First-principles data

Q: What does rev-vdW-DF2 give for the reaction Ta(NH3)Cp(CO)* → Ta(NH3)(Cp)* + CO* on N-terminated ε-TaN(10-11)?
A: The transition-state Ta–C bond length for the bond being broken is 3.25 angstrom, the TS imaginary mode frequency with a frozen slab (absolute value) is 72 cm-1, the net Bader charge of the adsorbate at the transition state is -0.84 e and the E_ZPE(TS) − E_ZPE(IS) is 0.00 eV.